cubic cesium lead tribromide / HSE06 / calculated energy band gap 2.14 eV
SmRhSb [No. 62] / r2SCAN / formation energy from the elements -1.11 eV/atom
GaP doped to 10^16.4 cm⁻³ with beryllium, grown at 725 °C in 10^−1.5 bar of hydrogen with the anion chemical potential a fraction 0 of the way from the anion-poor to the anion-rich limit, and subsequently annealed at 375 °C / VASP (PBEsol with hybrid band edges) (remark: an upper limit) / log₁₀ of the concentration of compensating charges in cm⁻³ 12
PdAu2TiO6 [C2/m] / HSE06 / calculated energy band gap 1.40 eV
ThSnF6 [P21] / r²SCAN+rVV10 / formation energy from the elements -3.70 eV/atom
4H-SiC crystal grown at 1700 °C (anion share 1) with Al incorporated at 10^18.5 cm⁻³ / VASP (PBEsol with hybrid band edges) (remark: in holes, at the solubility limit) / log10 of the doping limit in cm⁻³ 17.19
B-doped diamond (C) with a dopant concentration of 10^20.4 cm⁻³, annealed at 575 °C after growth at 1700 °C and a hydrogen pressure of 10^−3 bar / VASP (PBEsol with hybrid band edges) (remark: hydrogen from H2 or its compound with the anion, whichever gives it the lower chemical potential) / log₁₀ of the valence-band hole concentration in cm⁻³ 19.18 / base-10 logarithm of the equilibrium solubility in cm⁻³ 19.76 / thermodynamic supersaturation 0.491 eV
CsPbTeF7 [No. 31] / DD-r²SCANH with spin-orbit coupling / calculated energy band gap 7.23 eV
Tb2Pd2Pb (201) surface [No. 127] / RPBE / activation barrier E_a for N2(ads) dissociation calculated with the RPBE functional 1.84 eV / RPBE energy barrier for dissociative chemisorption of N2(g) 1.67 eV / RPBE energy of the N2 dissociation transition state relative to the gas-phase molecule and clean surface 1.67 eV / ΔE_ads of undissociated N2 at the RPBE level -0.17 eV
YOCl [R-3m] / r²SCAN+rVV10 / self-trapping energy for holes 0.44 eV / position of the hole polaron level relative to the valence band edge 1.70 eV
B4O5S [No. 1] / r²SCAN+D4 / calculated energy band gap 5.26 eV
ZrRhP [No. 62] / r2SCAN / formation energy from the elements -1.39 eV/atom
extra-framework Cu at the B site of a LAU-type zeolite containing 4 Ge / r²SCAN-D4 / −ΔE_ads(CO) 188 kJ mol⁻¹ / −ΔE_ads(CO2) 48.6 kJ mol⁻¹ / density 2.45 g cm⁻³ / limiting pore diameter 3.4 Å
Cu11Mg3Al19Te37 [No. 1] / r2SCAN / density 4.87 g cm⁻³ / energy relative to competing phases 9 meV atom⁻¹ / cohesive energy of the solid 3.37 eV/atom
Ga3InAs4 with a thickness of 0.7 µm and a doping concentration of 1 × 10¹⁵ cm⁻³ / PBEsol / formation energy relative to the binaries 17.3 meV atom⁻¹
lanthanum monosulfide (10-10) surface [No. 194] / r2SCAN / electron work function 3.13 eV; vs expt.: LaS (phase not stated): work function 4.15 eV (1700 K, thermionic emission)